Computed values

Crystal & Space group & Theory & Atomic volume [Å³ per atom] \\
\hline
Sr7Pb2Ta2N6 & C2/c & r2SCAN+rVV10 & 25 \\
RuTeSe & Pmn21 & r²SCAN & 21 \\
HgCd4ZnTe2Se4 & P1 & r2SCAN+rVV10 & 29 \\
Ca2YAgHg2O6 & P21/m & r2SCAN+rVV10 & 16 \\